DFT results

When the Si(C)–F(C) pair in 4H-SiC (4H polytype, charge 0, spin 1/2, on the quasi-cubic site of C and the quasi-cubic site of C, about C1 symmetry, nucleus: Si with 2 C at 1.88 to 1.91 Å and 2 Si at 2.21 to 2.45 Å, 3.21 Å from the atom with the most spin) is calculated with PBEsol on HSE06 geometries, the net unpaired spin inside the atomic Voronoi polyhedron is 0.067 electrons. We ran r²SCAN on HSE06 geometries on the Zr(Hf)–Zr(Hf) pair in baddeleyite-type HfO₂ (charge -1, spin 1/2, about C1 symmetry, nucleus: Hf with 7 O at 2.05 to 2.24 Å, 3.43 Å from the atom with the most spin) and found that its net unpaired spin inside the atomic Voronoi polyhedron is 0.023 electrons. When the Ge(Si)–Au(Si) pair in diamond cubic Si (charge 0, spin 3/2, about C3v symmetry, nucleus: Si with 4 Si at 2.35 to 2.36 Å, 5.91 Å from the atom with the most spin, mean of 3 alike) is calculated with PBEsol on HSE06 geometries (remark: the ground state is unsure), the net unpaired spin inside the atomic Voronoi polyhedron is 0.035 electrons. We ran HSE06 hybrid DFT on interstitial Cr in zinc-blende SiGe (F-43m) (an ordered alloy, charge +1, spin 5/2, about Td symmetry, nucleus: Cr with 4 Si at 2.51 Å and 6 Ge at 2.81 to 2.82 Å, part of the defect and with the most spin) and found that its net unpaired spin inside the atomic Voronoi polyhedron is 4.096 electrons, its s-projected spin magnetization within the atom's PAW sphere is 0.033 electrons, its PAW-sphere p spin population of the atom is 0.036 electrons and its integrated d spin density inside the atomic PAW sphere is 3.826 electrons. We ran r²SCAN on HSE06 geometries on the F(O)–Ca(Zr) pair in baddeleyite (ZrO₂) (charge 0, spin 1/2, on the O site with 3 Zr at a mean 2.09 Å, about C1 symmetry, nucleus: F with 2 Zr at 2.11 to 2.25 Å and 1 Ca at 2.23 Å, part of the defect, 2.95 Å from the atom with the most spin) (remark: this charge is never the stable one) and found that its net unpaired spin inside the atomic Voronoi polyhedron is 0.001 electrons. We ran DD-PBE0 on HSE06 geometries on the Hᵢ–V(P) pair in zinc-blende GaP (charge +1, spin 1/2, about Cs symmetry, nucleus: Ga with 3 P at 2.31 to 2.32 Å, 4.03 Å from the atom with the most spin, mean of 2 alike) (remark: this charge is never the stable one) and found that its net unpaired spin inside the atomic Voronoi polyhedron is 0.076 electrons. We ran r²SCAN on HSE06 geometries on the Ta(Hf)–La(Hf) pair in HfZrO₄ (Pc, monoclinic) (polar orthorhombic phase, Hf and Zr in alternate (001) planes, charge -1, spin 1/2, about C1 symmetry, nucleus: La with 8 O at 2.22 to 2.96 Å, part of the defect, 3.79 Å from the atom with the most spin) and found that its net unpaired spin inside the atomic Voronoi polyhedron is 0.007 electrons.